Computed values

Crystal & Symmetry & Case & Method & Remark & Result \\
\hline
Mg2PtPd3 & Cmmm & +2.25% biaxial strain in the (001) plane, other dimensions held & LDA & - & average DOS within approximately ±0.2 eV of the Fermi level 0.461 states/eV per atom \\
monoclinic FeRuBi2O6 & Cm & - & BLYP & - & average DOS within approximately ±0.2 eV of the Fermi level 0.536 states/eV per atom; spin polarisation in the vicinity of the Fermi level -63.86 %; largest atomic spin magnetic moment 3.529 μ_B \\
MgCd2Zn2O5 & Cc & - & r2SCAN & - & ΔE vs. Imm2 order 5.247 meV atom⁻¹ \\
CsLaCdS3 & Cmcm & - & PET-MAD-S 1.6+D3(BJ) (machine-learned potential) & - & B_0 26 GPa \\
Nb2Mo2CN3 & P3m1 & -1.2% uniaxial strain along [0001] & MACE-MPA-0 (machine-learned potential) & - & average volume per atom 10.7 A^3/atom \\
monoclinic B4NP2As & Pm & - & r2SCANh & doubtful & calculated lowest direct bandgap 0.965 eV \\
monoclinic Ni5PtCoPd3 & Pm & - & BEEF-vdW & - & average DOS within approximately ±0.2 eV of the Fermi level 1.367 states/eV per atom; spin polarisation in the vicinity of the Fermi level -70.39 %; largest atomic spin magnetic moment 1.883 μ_B \\
rhombohedral HgRb2Cs2Sb2 & R-3m & - & LDA & - & reciprocal of the direction-averaged inverse hole effective mass 0.941 mₑ; Voigt–Reuss–Hill shear modulus 5.23 GPa; polycrystalline Young's modulus (Hill) 14.17 GPa; elastic stiffness c11 23.90 GPa; elastic stiffness c12 10.61 GPa \\
Cd4SSe2Te & P4/mmm & - & LDA & - & average DOS within approximately ±0.2 eV of the Fermi level 0.272 states/eV per atom \\
tetragonal PdNiCo2 & P4/nmm & - & PBEsol+SOC & - & average DOS within approximately ±0.2 eV of the Fermi level 1.104 states/eV per atom; largest atomic spin magnetic moment 1.805 μ_B; largest magnitude of the atomic orbital moment μ_L 0.089 μ_B \\
tetragonal Y3Ag4SbO4S4 & I4mm & using the Ag4Bi3SbO4S4 cell parameters & PBEsol & - & effective mass of electrons 0.47 mₑ \\
tetragonal Al2PtFe & P4/mmm & - & HSE12s & - & average DOS within approximately ±0.2 eV of the Fermi level 0.184 states/eV per atom; average electron speed at the Fermi level 7.013 10⁵ m/s; Voigt–Reuss–Hill shear modulus 103.0 GPa; polycrystalline Young's modulus (Hill) 264.6 GPa; elastic stiffness c11 281.1 GPa; elastic stiffness c12 197.3 GPa \\